Simulation summary

- MFM capacitor at V = 0 (film: Pca21 Hf0.5Zr0.5O2 (001), both electrodes: W (110)), single-domain ordered alloy 8 cation planes thick, atomically sharp interfaces, body-centered cubic tungsten strained to the film, polarization measured from cubic fluorite, top contact with 1/2 additional oxygen atoms per outermost cation: r2SCAN+rVV10 (remark: not checked against measurements) difference between the polarities in the two interfaces' mean electron barrier (polarized up minus down) -0.34 eV, energy difference between the polarities (polarized up minus down) -0.07 J/m², voltage on the top electrode that makes both polarities equally stable (to first order) 0.06 V